trigonal Pd₂KSe₃ in P3̄m1; r2SCAN+rVV10; computed band gap 0.83 eV
tetragonal VTa₃Sr₄O₁₂ in I4₁/a; r²SCAN; cell volume per atom 12.8 Å3/atom
tetragonal PbAg₂Na₄Br₄Cl₄ in I4/mmm; r2SCAN+rVV10; total magnetic moment per atom 0.00 μ_B/atom
HfRe2B in Cmcm; r²SCAN; ΔHf -0.50 eV per atom